Calculated properties

We ran r²SCAN on RbBa7Sc4Nb4O24 (P-4m2) and found that its computed energy band gap is 0.00 eV.